| formula | symmetry | system | theory | principal component of A(¹⁷O) with the smallest absolute value [MHz] | ¹⁷O principal hyperfine coupling constant (middle by magnitude) [MHz] | ¹⁷O A-tensor eigenvalue of largest magnitude [MHz] | A$_{iso}$^core(¹⁷O) [MHz] |
|---|---|---|---|---|---|---|---|
| α-quartz SiO2 | P3221 | F on O's site next to a vacancy of O, charge 0, spin 1/2, about C1 symmetry, nucleus: O with 2 Si at 1.61 to 1.62 Å, 3.19 Å from the atom with the most spin | HSE06 hybrid DFT | -16.8 | -16.8 | -23.3 | 1.21 |